| compound | space group | theory | ⟨d⟩ from the Al site to its 4 NNs [Å] |
|---|---|---|---|
| ordered AlP0.875As0.125 | Cm | DFT (PBEsol) | 2.447 |
| In5AlSbPAs4 | Pm | DFT (PBE) | 2.520 |
| AlGa2BN4 | Pm | DFT (PBE) | 1.865 |
| Y2AlVO7 | Cm | DFT (PBEsol) | 1.783 |